Simulation summary

Crystal	System	Theory	Remark	Result
dissociation of adsorbed Ti(NH2)I into adsorbed Ti(NH)I and H on the N/Ti-terminated TiN(100) surface	-	r2SCAN+rVV10//rev-vdW-DF2	this method puts whole depositions too far uphill	reaction energy at infinite separation of the adsorbed species 0.48 eV
*CH2CO → *CHCO + *H over Ru(10-15)	-	r2SCAN+rVV10//rev-vdW-DF2	not checked against measurements	reaction energy at infinite separation of the adsorbed species -0.40 eV
a-HfO2 with a surface OH coverage of 6.7 per nm²	reaction O-H* + Ru(EtCp)2 → O-Ru(EtCp)* + EtCpH (Ru(EtCp)2 = bis(ethylcyclopentadienyl)ruthenium) at a full inhibitor layer of bis(dimethylamino)dimethylsilane (bound by SiMe2(NMe2)2 + H* → SiC4H12N* + C2H7N; 1.7 per nm²), 1.19 nm² cell	optB88-vdW//r2SCAN+rVV10	not checked against measurements; a surface atom is drawn up, over an unknown barrier; one patch of a glass that a learned potential made; the separated products may be too high	reaction energy from the separated reactants to the separated products 2.79 eV
the reaction CO* → C* + O* on Al/Ni-terminated NiAl(110) precovered with 8.5 CO per nm²	0.94 nm² cell	optB88-vdW//rev-vdW-DF2	not checked against measurements; the surface itself rearranges	reaction energy at infinite separation of the adsorbed species -0.26 eV
dissociation step *SiClN(CH3)2 → *N(CH3)2 + *SiCl on the (100) facet of CoSi terminated by both Co and Si	-	r2SCAN+rVV10//rev-vdW-DF2	not checked against measurements; the slab's lower magnetic state isn't used	reaction energy at infinite separation of the adsorbed species 0.32 eV
the reaction EtCpH* → (EtCp)* + H* on Co/Si-terminated CoSi2(110)	EtCpH: 1-ethylcyclopentadiene	r2SCAN+rVV10//rev-vdW-DF2	not checked against measurements	reaction energy at infinite separation of the adsorbed species 0.23 eV
fluorinated α-Al2O3(0001) with 15.3 F/nm²	ligand transfer F* + BCl3 → Cl* + BFCl2, which hands Cl to a top Al atom (originally bonded to 3 O and 3 F; already with 2 Cl in place of as many F), 1.37 nm² cell	RPBE//r2SCAN+rVV10	not checked against measurements; a state may be metastable	reaction energy with the surface in its lowest-energy configuration found, separated reactants to separated products 1.05 eV
H-terminated Si(100)-(2×1), one H per dimer atom	etch step (*Ge)(*Si)(*SiH)SiH + F2(g) → (*Ge)(*SiH)SiHF + *SiF (F2 breaking the Si-Si back bond; Ge in place of one of the site's Si neighbours), 1.18 nm² cell	ωB97M-V//r2SCAN+rVV10	not checked against measurements	reaction energy from the separated reactants to the product -7.07 eV
amorphous Si3N4 with 4.3 NH2 and 4.3 NH per nm²	reaction [C5H7O2]* + Hf(NO3)4 → NO3* + [C5H7O2]Hf(NO3)3 at a full inhibitor layer of acetylacetone (enol) (bound by Hacac + NH2* → C5H7O2* + NH3; 3.4 per nm²), 1.16 nm² cell	rev-vdW-DF2//r2SCAN+rVV10	not checked against measurements; its edge-sharing tetrahedra may be unusually reactive; one patch of a glass that a learned potential made; the slab has a lower form	energy change of reaction from isolated reactants to adsorbed products -0.48 eV; reaction energy from the separated reactants to the separated products -0.60 eV
clean wurtzite ZnO(10-10) surface	ligand transfer O* + BBr3 → O-BBr2* + Br*, which hands Br to a top Zn atom (originally bonded to 3 O), 1.34 nm² cell	HSE06-D3(BJ)//r2SCAN+rVV10	not checked against measurements	reaction energy from the separated reactants to the product -3.56 eV
dissociation of adsorbed CH3OH into adsorbed CH2OH and H on the Al/Co-terminated CoAl(110) surface	-	rev-vdW-DF2	not checked against measurements	reaction energy at infinite separation of the adsorbed species -0.47 eV
*MoOI → *MoO + *I over Mo(110)	-	RPBE//rev-vdW-DF2	this method puts whole depositions too far uphill	reaction energy at infinite separation of the adsorbed species 0.22 eV